PbFe2(AsO4)2(OH)2 (space group C2/m) / r2SCAN+U / net magnetic moment: 0.00 μB per atom
Al4Na5F17 (space group Imm2, orthorhombic) / r²SCAN / net magnetic moment: 0.00 μB per atom
MnOsSi (space group Pnma) / r²SCAN / net magnetic moment: 0.00 μB per atom
Nb2AgLi3O4 (space group R-3m, rhombohedral) / r²SCAN / net magnetic moment: 0.00 μB per atom